When monoclinic LiC2S2 [C2/m] is calculated with DFT-PBEsol, the frequency of the lowest Γ-point optical mode (negative values denote imaginary frequencies) is 45.44 1/cm.